compound & theory & result \\
\hline
I/Si(111) at −1% strain & VASP (PBE) & grafting reaction energy -0.322 eV per site; IE 4.80 eV \\
mixed F/H-terminated (111) diamond (F:H = 2:1) & DFT-PBEsol & grafting reaction energy 0.691 eV per site \\
Ge(111) terminated with 2/3 CH3 and 1/3 Cl under +1.2% strain & our DFT code (LDA) & grafting reaction energy 0.00949 eV per site; IE 4.64 eV \\
C-polar (111) surface of zinc-blende SiC at +0.8% applied strain with CN grafted on two-thirds of the sites and CH3 on the rest & DFT-PBEsol & grafting reaction energy 0.783 eV per site \\
⅔ CH3 + ⅓ I on Si(111) at +3% strain & DFT-PBEsol & grafting reaction energy -0.0427 eV per site \\
−0.5% strained Si-terminated 3C-SiC(111) surface functionalized with ⅔ CN and ⅓ As & DFT-PBEsol & grafting reaction energy 0.529 eV per site \\
−3% strained Si-terminated 3C-SiC(111) surface functionalized with ⅔ CN and ⅓ Sb & our DFT code (LDA) & grafting reaction energy 0.510 eV per site; IE 9.04 eV; electron affinity (E_vac − E_C) 7.96 eV \\
⅔ NC + ⅓ P on the C face of 3C-SiC(111) at +3% strain & DFT-PBEsol & grafting reaction energy 0.493 eV per site \\
Ge(111) surface with 2/3 ML of P and 1/3 ML of Cl at a strain of +1.2% & DFT-PBEsol & grafting reaction energy 0.357 eV per site \\
⅓ CN + ⅓ F + ⅓ I on Si(111) at −1% strain & DFT-PBEsol & grafting reaction energy -0.508 eV per site \\
bromine-functionalized (111) Si face of cubic (3C) SiC at a strain of −2% & our DFT code (LDA) & grafting reaction energy 0.195 eV per site \\
diamond (111) terminated with ⅓ ML each of H, NH2 and OLi & DFT-PBEsol & grafting reaction energy 0.475 eV per site \\
−2% strained Si-terminated 3C-SiC(111) surface functionalized with ⅔ CN and ⅓ I & DFT-PBEsol & grafting reaction energy 0.460 eV per site \\
⅓ H + ⅓ I + ⅓ SiH3 on Si(111) at −2.5% strain & our DFT code (LDA) & grafting reaction energy -0.364 eV per site; IE 4.67 eV; electron affinity (E_vac − E_C) 4.48 eV \\
+1% strained Ge(111) with a mixed 2:1 H/SH termination & VASP (PBE) & grafting reaction energy -0.112 eV per site; IE 4.71 eV; electron affinity (E_vac − E_C) 4.70 eV \\
⅓ CH3 + ⅓ CN + ⅓ P on Si(111) at −0.5% strain & VASP (PBE) & grafting reaction energy 0.00281 eV per site; IE 6.19 eV; electron affinity (E_vac − E_C) 5.67 eV \\
Si(111) terminated with 2/3 ML CH3 and 1/3 ML SiH3 under +2.5% strain & DFT-PBEsol & grafting reaction energy 0.246 eV per site \\